First-principles data

GaP, H-vacancy pair (H_i–V_Ga), charge 0, C3v symmetry, local vibrational mode: the 2nd highest of 2, a bend or wag of H across its bond to P, 2-fold degenerate; r2SCAN (remark: less sure, as it changed much in a smaller cell); kinetic energy distribution (KED) fraction for the H atom in the defect: 0.92; mode KE fraction on one P (1.41 Å from defect H): 0.06
gas-phase bond fission of MnI(CO) yielding Mn(CO) + I; CCSD(T)//ωB97X-D3(BJ) (remark: not checked against measurements; spin-contaminated; a ligand is only loosely held, with no true bond); bond dissociation energy at 0 K: 2.55 eV
reaction RhCp(CO)2(g) + 2 AlH3(N(CH3)3)(g) → RhAl(s) + AlCp(g) + 2 N(CH3)3(g) + 2 CO(g) + 3 H2(g); ωB97M(2) with measured sublimation enthalpies and rev-vdW-DF2's formation energy of the solid (remark: the same calculation in ωB97M-V missed its lab check); reaction enthalpy ΔH at T = 298 K: -0.19 eV
HfZrO4 (Pc), N-Ga pair (N_O–Ga_Hf), polar orthorhombic phase, Hf and Zr in alternate (001) planes, charge +2, at a 4-fold site of O, C1 symmetry, atom: the defect's N, with 2 O, 1 Ga and 2 Zr as neighbours; r2SCAN; highest local vibrational mode (LVM) frequency with only this atom allowed to move: 788 cm-1; middle principal Einstein frequency of the atom with the rest of the lattice held fixed: 600 cm-1; Einstein wavenumber along the softest principal axis (all other atoms fixed): 572 cm-1
α-Al2O3 (R-3c), interstitial P, charge +3, no free-carrier scattering, 1e20 defects/cm³; HSE06 (partly with r²SCAN force constants) + T-matrix and Boltzmann transport (remark: the same calculation in r2SCAN missed its lab check on dopants that give free carriers; the defect's scattering is probably a little low); lattice thermal conductivity perpendicular to the c axis at 300 K: 25.7 W/m-K; κ_L ∥ c at 300 K: 26.9 W/m-K
C2H6_ads on ruthenium (0001); detailed balance with unit sticking on r²SCAN+rVV10//rev-vdW-DF2 (remark: the same calculation in rev-vdW-DF2 missed its lab check on binding energies); log10 of the thermal desorption rate constant k_des in s⁻¹ at 200 °C: 10.5; log10 of the thermal desorption rate constant k_des in s⁻¹ at 300 °C: 11.0; log10 of the thermal desorption rate constant k_des in s⁻¹ at 400 °C: 11.4
polar orthorhombic (Pca21) Hf0.5Zr0.5O2 with Al on 6.25% of the cation sites and compensating vacancies on 1.56% of the O sites, (111) film at +1% biaxial strain, one quasi-random Hf15Zr15Al2O63 cell, uniform polarization reversal with the polar and spacer layers swapping roles; r2SCAN (remark: the same calculation in r2SCAN+rVV10 missed its lab check; another path to the same state is lower; real films switch at far lower fields); intrinsic coercive field from the maximum slope of the switching path, forward: 9.4 MV/cm; backward-switching intrinsic E_c, from the steepest gradient of the energy–polarization path: 5.7 MV/cm
surface step cyclo[CH2CH2CH2CH2CH]* → cyclo[CH2CH2CH2CHCH]* + H* on the Al-terminated θ-CuAl2(001) surface; r²SCAN+rVV10//rev-vdW-DF2 (remark: the same calculation in rev-vdW-DF2 missed its lab check); E_TS − E_IS, with the adsorbed reactant as initial state: 1.07 eV
Mo(110) (clean surface), bis(cyclopentadienyl)dihydridomolybdenum adsorbed on a full inhibitor layer of butanethiol (bound by BuSH → C4H9S* + ½ H2; 5.9 per nm²), less one molecule per cell,, 1.54 nm² cell; r²SCAN+rVV10; shortest H···H distance between the molecule and an inhibitor: 2.09 Å; Mo height of the precursor above the pristine layer's top heavy atom: 3.3 Å; Bader net charge of the adsorbate: 0.00 e
Si-site P at the symmetric tilt grain boundary with (114) boundary plane and [1-10] tilt axis in C11b WSi2, substituting for Si 1.7 Å from the boundary plane, one solute atom per 0.82 nm²; r2SCAN (remark: not checked against measurements); energy of the segregated solute minus that of the solute on a substitutional site in bulk WSi2: -0.40 eV
acetylacetone (enol) adsorbed on hydroxylated monoclinic HfO2(001), with 7.6 bridging OH per nm², coverage 0.95 per nm², reacted: split into C5H7O2 (on Hf) and H (on O), 1 O-H bond opened; RPBE-D3//r²SCAN+rVV10 (remark: not checked against measurements; other products may be lower); energy change on reactive adsorption of the gas-phase molecule (negative if exothermic): -1.02 eV
gas-phase dissociation iBu⁻ → CH3CH(CH)CH3 + H⁻, parent molecule: isobutyl radical; ωB97M-V//ωB97X-D3(BJ) (remark: not checked against measurements); reaction energy for dissociation at 0 K: 3.91 eV
bare TiN(100), O atom (bonded to N, and to Ti of the surface) of intact adsorbed NO, coverage 0.86 per nm²; r²SCAN ΔSCF on r²SCAN+rVV10 geometries (remark: its lab check passed, but had no case like this); O 1s core-level binding energy (CLBE, Fermi-level reference, aligned to one measured peak): 531.29 eV
Ba-doped rock-salt MgO (1 Ba replacing Mg in 16 formula units), stress-free, space group Im-3m, pseudocubic axes a ≤ b ≤ c; PBEsol (remark: the same calculation in r2SCAN+rVV10 missed its lab check); a-axis soft-mode frequency: 101 cm-1; soft-mode wavenumber along b: 101 cm-1; ω_soft (E ∥ c): 101 cm-1; ratio of the soft-mode dielectric strength to the ionic permittivity along a: 0.39; soft-mode fraction of the ionic dielectric tensor component ε_ion,bb: 0.39; relative weight of the soft mode in the phonon part of the permittivity (E ∥ c): 0.39
substitutional H on the N site (H_N) in freestanding monolayer h-BN; r²SCAN+rVV10+SOC (remark: such values missed their lab check); trap level E_t − E_v (+2/+1): -1.02 eV; vacuum-referenced (+2/+1) charge transition level: -7.07 eV; trap level E_t − E_v (+1/0): -0.19 eV; vacuum-referenced (+1/0) charge transition level: -6.23 eV; trap level E_t − E_v (0/-1): 4.86 eV; vacuum-referenced (0/-1) charge transition level: -1.19 eV
AlN, layered hexagonal, buckling suppressed by constraint, Y dopant on 16.7% of cation sites, clamped to the wurtzite phase's (0001) plane at +1% biaxial strain, one quasi-random Al40Y8N48 cell; r2SCAN (remark: not checked against measurements); unit-cell edge length a: 3.260 Å; unit-cell dimension along the c axis: 4.618 Å
gas-phase reaction WCl5 + C6H5OH → W(OC6H5)Cl4 + HCl, second reactant: a molecular model of a phenolic hydroxyl; surface modeled: an oxidised carbon mask, or a resist; r²SCAN-D4//ωB97X-D3(BJ) (remark: not checked against measurements; strong spin-orbit coupling is left out); heat of reaction ΔH at 298 K: -25.6 kJ/mol
gas-phase dissociative ionization e⁻ + (SiMeCl2)2 → SiMeCl2⁺ + SiMeCl2 + 2 e⁻, parent molecule: 1,1,2,2-tetrachloro-1,2-dimethyldisilane; PBE0-D3(BJ)//ωB97X-D3(BJ) (remark: not checked against measurements); reaction threshold energy from thermochemistry at 0 K: 10.59 eV
TaNi3 (P21/m), r2SCAN structure, axes a < b < c; PBEsol + Boltzmann transport with a constant relaxation time (remark: the same calculation in r2SCAN missed its lab check on Hall coefficients for a constant mean free path; the mean Hall coefficient's sign depends on the scattering that is assumed; so anisotropic that a polycrystal's value can lie far from the mean); orientationally averaged weak-field ordinary Hall coefficient at 295 K: 4.55 ×10⁻¹⁰ m³/C
bromellite (BeO), substitutional Cu impurity at the Be site (Cu_Be); HSE06 (remark: less sure for a partly filled d or f shell; a charge may not be stable; the host's gap may be too narrow; this method missed its lab check); trap level E_t − E_v (-1/-3): 9.28 eV; trap depth E_c − E_t (-1/-3): 0.28 eV
an isolated pair of neutral Ca and Ru atoms, lowest electronic state found, relative to the separate atoms; scalar-relativistic ωB97M-V (remark: not checked against measurements); interatomic potential at 2 Å: -0.423 eV
gaseous Al(OH)2, name: dihydroxoaluminium; ωB97M-V//ωB97X-D3(BJ); ΔE for anion relaxation from the neutral equilibrium structure: -0.28 eV
near-interface O vacancy in Si2N2O/Si(001), 1.8 Å into the amorphous Si2N2O from interface 2, at a site bonded to 2 Si, Fermi level at the VBM of Si, against O2 molecules; HISS (remark: one site in one model; a lower state of another sort isn't counted; not checked against measurements); E_form(q = +1): 5.19 eV
monoanion [AuCl(OH)]⁻ in water solution, linear, singlet; ωB97M-V/SMD//B3LYP-D4 with no outer waters; gold–chlorine Wiberg bond order (WBO): 0.44; Wiberg bond index (WBI) between Au and the hydroxo ligand: 0.41